Computed values

Calculations on PtPdS4 (space group P2/m) with DFT-PBE (remark: doubtful: it includes the strain energy of another functional's geometry) yield a formation energy of -0.26 eV per atom.
With DFT (r2SCAN), we obtain for In3B5N8 (space group P3m1) (remark: doubtful: it includes the strain energy of another functional's geometry) a formation energy of 0.15 eV per atom.
Calculations on Ba3Zr2Te7 (space group I4/mmm) with SevenNet-0 (machine-learned potential) yield a formation energy of -1.31 eV per atom.
Calculations on AlBP2 (space group Pmma) with DFT (LDA) yield a formation energy of 0.16 eV per atom.
Calculations on MgCd3O4 (space group P3m1) with DFT-PBEsol yield a formation energy of -1.41 eV per atom.
With DFT-PBEsol, we obtain for Co2HfV2 (space group I4/mmm) a formation energy of 0.06 eV per atom.
With DFT (LDA), we obtain for W2Se3Te (space group P-3m1) (P-3m1 order with 24% unlike pairs) (remark: doubtful: it includes the strain energy of another functional's geometry) a formation energy of -0.46 eV per atom.
Calculations on Zr2AgNi (space group P4/mmm) with DFT-PBE yield a formation energy of -0.17 eV per atom.